| Formula | Space group | Case | expt. | Functional | Remark | ΔEf [eV per atom] |
|---|---|---|---|---|---|---|
| InScO₃ | P6₃/mmc | - | - | DFT-PBEsol | - | -2.59 |
| Sc₂GaAlO₆ | Cm | - | - | DFT-r2SCAN | - | -3.19 |
| ZrTiO₄ | P2₁2₁2 | - | ZrTiO4 (Pbcn): formation enthalpy = -2024.1 kJ/mol (298 K) | DFT-r2SCAN | - | -3.53 |
| Nb3TiO8 | Cmmm | - | - | DFT-PBE | - | -2.64 |
| HfTiVN₃ | P-3m1 | ordered, space group P-3m1, 0% unlike pairs | - | DFT-r2SCAN | - | -1.68 |
| HfZrV₄N₆ | C2/m | - | - | PW91 | - | -1.44 |
| ZrNbC | P2/m | - | - | PET-OMat-S (machine-learned potential) | - | -0.55 |
| Cd₄SeSTe₂ | P4/mmm | - | - | DFT-r2SCAN | - | -0.48 |
| rutile NbO₂ | - | - | formation enthalpy = -797 kJ/mol, or -2.75 eV/atom (rutile type) | DFT-PBEsol | doubtful: it includes the strain energy of another functional's geometry | -2.60 |
| Mg₆ZnSe₇ | R-3m | - | - | SevenNet-0 (machine-learned potential) | - | -1.10 |
| LiAg | Cmcm | - | - | PW91 | doubtful: it includes the strain energy of another functional's geometry | -0.19 |
| MgIn₃ | Pm-3m | - | - | vdW-DF-cx | - | -0.05 |